Simulation summary

SCAN run on Pd2Si2Zr (space group I4/mmm, No. 139), neutral Si vacancy (V_Si), 25-atom cell finished: DOS within ~0.4 eV of E_F = 0.511 states/eV per atom
r²SCAN+rVV10 run on Au2Nb (space group P6/mmm, No. 191) finished: DOS within ~0.4 eV of E_F = 0.335 states/eV per atom
HSE06 run on Nb3Se4 (space group P63/m, No. 176) finished: DOS within ~0.4 eV of E_F = 0.317 states/eV per atom
PBEsol run on CoPd7 (space group Fm-3m, No. 225), Pd-site Zn (Zn_Pd) (next to 2 Co and 10 Pd), 1 in 28 finished: DOS within ~0.4 eV of E_F = 1.385 states/eV per atom, electron spin polarization in an energy window around E_F = -40.67 %, net magnetic moment of the simulation cell (spin only) = 17.18 μ_B, maximum local spin moment = 2.190 μ_B
r²SCAN+SOC run on IrRh4Al5 (space group P4/mmm), neutral Al vacancy (site 3 of 3), 40-atom cell finished: DOS within ~0.4 eV of E_F = 0.186 states/eV per atom
r2SCAN run on Hf7TiC2N2 (space group Pmm2), W substituting for Hf (site 4 of 5), 1 in 21 finished: DOS within ~0.4 eV of E_F = 0.430 states/eV per atom
r2SCAN run on In2MgRh3 (space group P-3m1, No. 164) finished: DOS within ~0.4 eV of E_F = 0.282 states/eV per atom
PBEsol run on InMn2Rh3 (space group P4/mmm, No. 123) finished: DOS within ~0.4 eV of E_F = 0.658 states/eV per atom, electron spin polarization in an energy window around E_F = 66.68 %, maximum local spin moment = 3.405 μ_B